Calculated properties

HSE run on O vacancy with added N near the amorphous HfO2/amorphous In3GaZn2O8 interface, 0.5 Å into the amorphous In3GaZn2O8 from interface 1 (remark: one site in one model; the passivant doesn't stay bonded at the defect; its depth differs with its charge) finished: IAO partial charge on N (charge state +4) = 0.05 e